| Compound | Symmetry | Case | Functional | Remark | Result |
|---|---|---|---|---|---|
| CoNi4 | R-3m | -1.2% uniaxial strain along [0001] | GGA-PBEsol | - | magnetic moment 0.83 μ_B/atom |
| NbMoPtAl5 | Pmm2 | - | PBEsol+DMFT | - | calculated band gap 0.00 eV |
| BiPbF7 | P-1, No. 2 | - | DFT-LDA | doubtful: it includes the strain energy of another functional's geometry | enthalpy of formation -2.05 eV/atom |
| VRe | Imma, No. 74 | - | GGA-PBEsol | - | enthalpy of formation -0.32 eV/atom |